Computed values

formula & symmetry & case & method & remark & result \\
\hline
MnTi3O6 & R-3 & - & DFT-r2SCAN & - & computed band gap 0.00 eV \\
T2-MgAl2C2 & - & - & G0W0 with the Wannier-Mott model (from r2SCAN) & with the binding by the Wannier-Mott model & lowest direct exciton energy (G0W0+BSE) 4.02 eV \\
V2MoO8 & Pmn21 & - & r2SCAN+U & - & magnetization M 0.00 Bohr magnetons per atom \\
ordered PbZr0.75Ti0.25O3 & Pm & - & G₀W₀@r2SCAN & - & computed G₀W₀ gap 4.20 eV \\
BaRh2P4 & I4/mmm & (211) surface & DFT-r2SCAN & - & work function Φ 3.95 eV \\
Ca15Mg6Sb4As2S12 & C2/m & (102) surface & r2SCAN+rVV10 & - & VBM depth below vacuum 3.68 eV \\
ZnTcO3F3 & P21 & - & r2SCAN+rVV10 & - & mass density 4.52 g cm⁻³; E_compound − E_competing phases 13 meV/atom; cohesive energy 4.42 eV atom⁻¹ \\
LaBi5Se4S4 & R-3m & - & r2SCAN+rVV10 & the magnetic order is undecided & magnetization M 0.01 Bohr magnetons per atom \\
TbFeSi2 & P21/m & (001) surface & DFT-r2SCAN & - & γ_surf 1.60 J/m2 \\
Rh3PdBe3 & I4mm & - & DFT-r2SCAN & - & compression modulus 217 GPa \\
VSiSe3 & R-3 & - & r2SCAN+rVV10 & - & largest local moment 1.81 Bohr magnetons; volume magnetization μ_0M 0.00 T; lowest energy among non-FM spin configurations, referenced to FM -19 meV per magnetic atom \\
Ni7In2GaN2 & Amm2 & (115) surface plane, without spin polarization & DFT-r2SCAN & - & γ_surf 1.31 J/m2 \\